Calculated properties

[r2SCAN+U] monoclinic LaVO3 [P21/c, No. 14]: longitudinal acoustic velocity = 6.71 km s⁻¹, transverse speed of sound = 3.65 km s⁻¹, average sound velocity = 4.07 km s⁻¹, θ_D = 528 K, minimum lattice contribution to the thermal conductivity = 1.5 W/(m·K) [experimental value: LaVO3 (Pnma): Debye temperature = 235 K]
[r²SCAN] full-Heusler Mn2TiAl: longitudinal acoustic velocity = 6.06 km s⁻¹, transverse speed of sound = 3.78 km s⁻¹, average sound velocity = 4.17 km s⁻¹, θ_D = 523 K
[r2SCAN+rVV10] BaAgN [C2/m] (remark: metallic, and in good metals electrons carry most of the heat): longitudinal acoustic velocity = 3.33 km s⁻¹, transverse speed of sound = 1.68 km s⁻¹, average sound velocity = 1.88 km s⁻¹, θ_D = 196 K, minimum lattice contribution to the thermal conductivity = 0.46 W/(m·K)